{"compound": "N_O defect in a-Ga-Zn-O (Ga/Zn = 5/1)", "system": "at an O site originally bonded to Ga at 1.85 Å, Ga at 1.85 Å, Ga at 1.89 Å, Fermi level at the conduction band minimum, against ½N2 and ½O2", "method": "HISS", "remark": "a learned potential made the glass; not checked against measurements, and a related check on crystals missed; one site in one model", "defect formation energy, q = +1 [eV]": 5.87, "defect formation energy, q = -1 [eV]": 2.78}
{"compound": "N on O's site in amorphous In-Ga-Zn oxide (In:Ga:Zn = 1:4:1)", "system": "at an O site originally bonded to Ga at 1.88 Å, Ga at 1.89 Å, Ga at 2.00 Å, Fermi level at the conduction band minimum, against ½N2 and ½O2", "method": "HISS", "remark": "a learned potential made the glass; not checked against measurements, and a related check on crystals missed; one site in one model; may include the glass's own relaxation; includes a lasting rearrangement of the glass", "defect formation energy, q = +1 [eV]": 7.05}
{"compound": "C2* on Si-terminated t-MoSi2(112)", "method": "rev-vdW-DF2", "remark": "this method missed its lab check", "formation energy (reference species: CH4(g), H2(g)) [eV]": 4.04}
{"compound": "F_O defect in a-Ga-Zn-O (Ga/Zn = 1/1)", "system": "at an O site originally bonded to Ga at 1.83 Å, Ga at 1.84 Å, Zn at 1.98 Å, Fermi level at the conduction band minimum, against ½F2 and ½O2", "method": "HSE", "remark": "a learned potential made the glass; not checked against measurements; one site in one model", "defect formation energy, q = +1 [eV]": 0.59, "defect formation energy, q = -1 [eV]": 0.79}
{"compound": "interstitial Cl in non-crystalline InGaZnO4", "system": "at a site where it rests at charge -1 as a chloride ion, with Cl bonded to Zn at 2.35 Å, In at 2.49 Å, Fermi level at the conduction band minimum, against ½Cl2", "method": "HSE06 (relaxed in HSE06)", "remark": "a learned potential made the glass; not checked against measurements; one site in one model", "defect formation energy, q = -1 [eV]": -1.03}
{"compound": "O-site F dopant in amorphous InGaZnO (In/Ga/Zn = 5/1/6)", "system": "at an O site originally bonded to In at 2.14 Å, In at 2.20 Å, In at 2.21 Å, Fermi level at the conduction band minimum, against ½F2 and ½O2", "method": "HSE", "remark": "a learned potential made the glass; not checked against measurements; one site in one model; includes a lasting rearrangement of the glass", "defect formation energy, q = -1 [eV]": -0.07}
{"compound": "cyclo[CH(O)CH2CHCHCHCHCH2CH] adsorbed on Cu(111)", "method": "r2SCAN+rVV10//rev-vdW-DF2", "remark": "the same calculation in rev-vdW-DF2 missed its lab check", "formation energy referenced to gas-phase H2O, CH4 and H2 [eV]": 9.77}
{"compound": "Al(C2H5)3F adsorbed on the Al-terminated Al3Ti(110) surface", "method": "RPBE//rev-vdW-DF2", "remark": "the same calculation in rev-vdW-DF2 missed its lab check", "reaction energy to form it from solid aluminum and gaseous CH4, HF and H2 [eV]": 3.32}
{"compound": "N on O's site in amorphous In-Ga-Zn oxide (In:Ga:Zn = 3:1:2)", "system": "at an O site originally bonded to In at 2.10 Å, In at 2.18 Å, In at 2.21 Å, In at 2.27 Å, Fermi level at the conduction band minimum, against ½N2 and ½O2", "method": "HISS", "remark": "a learned potential made the glass; not checked against measurements, and a related check on crystals missed; one site in one model", "defect formation energy, q = -1 [eV]": 3.74}
{"compound": "CH3NC(CH3)(O)NCH3 on Ni(111)", "method": "RPBE//rev-vdW-DF2", "remark": "the same calculation in rev-vdW-DF2 missed its lab check", "formation energy relative to CH4(g), NH3(g), H2O(g) and H2(g) [eV]": 7.22}
{"compound": "CH2CH2CH2C adsorbed on Ir(211)", "method": "RPBE//rev-vdW-DF2", "remark": "the same calculation in rev-vdW-DF2 missed its lab check", "formation energy (reference species: CH4(g), H2(g)) [eV]": 3.32}
{"compound": "Zn(hfac) adsorbed on Ru(0001)", "system": "hfac: hexafluoroacetylacetonate", "method": "r2SCAN+rVV10//rev-vdW-DF2", "remark": "the same calculation in rev-vdW-DF2 missed its lab check; some starts fell apart, so it may be short-lived", "E_form (ref. Zn(s), H2O(g), CH4(g), HF(g), H2(g)) [eV]": 7.49}